Simulation summary

r²SCAN run on TiRh3 in P63/mmc finished: electron-phonon resistivity at 300 K = 19 micro-ohm cm
r²SCAN run on W2RuPt in I4/mmm finished: electron-phonon resistivity at 300 K = 10 micro-ohm cm
r²SCAN run on La2PdCuAl4 in Amm2, no. 38 finished: electron-phonon resistivity at 300 K = 32 micro-ohm cm
GGA-PBEsol run on Ta3ZrN4 in P-6m2, no. 187 finished: electron-phonon resistivity at 300 K = 24 micro-ohm cm